First-principles data

compound & symmetry & system & functional & surface energy γ [J m⁻²] \\
\hline
ordered Hf$_{0.5}$Ti$_{0.5}$O$_{2}$(001) & P2/c, #13 & 5.1 Å thick film & PET-MAD-S 1.6 (machine-learned potential) & 1.3 \\